Calculated properties

r2SCAN gives a sodium atom occupying an yttrium lattice site in cubic yttrium oxide (Wyckoff 8a site, 6-fold coordinated by O, mean neighbour distance 2.28 Å) (remark: this charge state isn't settled) a local magnetic moment on the Na atom in charge state +1, within its PAW sphere of 0.00 μ_B.

r2SCAN gives Na on Si's site in beta-Si3N4 (space group P63/m) (remark: the spin is unsure; this charge state isn't settled) a local magnetic moment on the Na atom in charge state 0, within its PAW sphere of 0.00 μ_B, a local magnetic moment on the Na atom in charge state -1, within its PAW sphere of 0.00 μ_B and a local magnetic moment on the Na atom in charge state -2, within its PAW sphere of 0.00 μ_B.